Calculated properties

Task: estimate the DFT-PBEsol result for the point defect Cu_{Co} in L21 NbCo2Al (12.5% Cu-doped).
Answer: average DOS within approximately ±0.4 eV of the Fermi level 0.543 states/eV per atom, spin polarisation in the vicinity of the Fermi level 0.07 %, total magnetization of the cell 6.539 Bohr magnetons and max. atomic spin moment m_s 1.119 Bohr magnetons

Task: estimate the optB86b-vdW result for K4Mg4As2BiSb (I4mm).
Answer: electron band mass 0.12 m₀